gaseous GeOF2, name: difluorooxogermanium / binary-encounter-Bethe (BEB) theory on G0W0 levels//ωB97X-D3(BJ) (remark: this method missed its lab check) / peak total electron-impact ionization cross section 6.56 Å²
pristine Ag(111), ordered monolayer of the phosphonic acid C6H7O3P (R-PO(OH)2 → RPO3H* + ½ H2, R = phenyl), coverage 3.47 molecules nm⁻², 1 per surface cell / optB88-vdW on rev-vdW-DF2 geometries (remark: this kind of calculation missed its lab check; such changes were mostly too negative; noisy by about 0.05 eV) / change in work function on coating -0.69 eV